| compound | space group | system | method | result |
|---|---|---|---|---|
| cubic TiGe₂TaO₆ | Fm3̄m | under 4 GPa | DFT-PBE | density of states N(E) averaged over approximately EF ± 0.2 eV 0.427 states/eV per atom |
| tetragonal PbSrTi₂O₆ | P4/mmm | - | DFT-PBE | ρ 6.530 g/cm^3; mean NN distance 2.136 angstrom; cell parameter a 3.954 angstrom; c-axis length 7.915 angstrom; average of the 12 shortest interatomic distances from the Pb site 2.816 angstrom |